Formula, Space group, Functional, Result
Pt₂Ir₂Rh, "C2/m, No. 12", r²SCAN, electronic density of states at the Fermi level N(E_F) 1.14 per eV per atom
CaMgAg, Cmcm, r²SCAN, spectral reflectance R(λ) at 450 nm 73 %; spectral reflectance R(λ) at 550 nm 75 %; spectral reflectance R(λ) at 633 nm 77 %; spectral reflectance R(λ) at 650 nm 78 %
Ga₅ZnO₈, "F4̄3m, No. 216", r²SCAN, interband part of Im ε(ω) at a photon energy of 3 eV 0.29; interband part of Im ε(ω) at a photon energy of 5 eV 0.14
BaPd2SnS4, I-42m, r²SCAN, Sn 5p orbital occupancy per atom 2.0; S 3p orbital occupancy per atom 4.7; centroid of the occupied S 3p PDOS (E_F = 0) -3.98 eV
Cu3SeS2, Cmcm, r²SCAN, width of the hyperbolic region 0.56 eV; mean imaginary part of the interband dielectric function from 800 to 2500 nm 4.4
Ga₄Pt₂Ba₃, "C2/m, No. 12", r²SCAN, heat of formation -0.73 eV/atom
K2RuBr2Cl4, Fmmm, r2SCAN+rVV10, net spin moment 0.00 μB per atom
NpCrK₂Te₄, "P2/m, No. 10", r2SCAN+rVV10, average Bader volume of K 22.5 Å3; average Bader volume of Cr 13.8 Å3; average Bader volume of Np 23.3 Å3; average Bader volume of Te 45.8 Å3